Compound	Space group	Functional	Result	experimental value
YIrSi	Pnma	r2SCAN	shear modulus 81 GPa; Young's modulus 205 GPa	-
zinc-blende cadmium sulphide(211)	F4̄3m	r2SCAN	surface energy 0.63 J/m2	-
Li2Ni3Zn4	P-3m1	PBEsol	volume 11.7 Å³/atom	-
CuNb₂CS₂	P3m1	r2SCAN	energy of formation -0.85 eV/atom	-
monoclinic lithium manganese(III) oxide	C2/m	HSE06	theoretical least direct gap 3.78 eV; density 4.24 g/cm³; energy above competing phases -41 meV/atom	LiMnO2 (orthorhombic, Pmmn): density = 4.2 g/cm³
Co4ZnSi3	R3	r2SCAN	volume 11.0 Å³/atom	-
KV3O7	Pmmn	r2SCAN+U	density 3.08 g/cm³	-
Mg₃NF₃	Pm3̄m	r2SCAN	density 3.21 g/cm³; energy above competing phases -15 meV/atom; cohesive energy 4.61 eV/atom	density = 3.18 g/cm³ (cubic, X-ray density, powder X-ray diffraction)